Calculated properties

compound; system; functional; remark; initial-state Bader charge of O (no core hole) [e]; final-state Bader charge of O, including the core-hole charge [e]
bare monoclinic-phase HfO2 (001) substrate; "surface O atom (bonded to 4 Hf; 2.8 Å below the adsorbate-free surface's top heavy atom) beside intact adsorbed CHF3, surface concentration Γ = 0.95 nm⁻²"; r²SCAN on r²SCAN+rVV10 geometries; "the surface is metastable, as it has a lower form; a bond of the surface opens"; -1.35; -0.82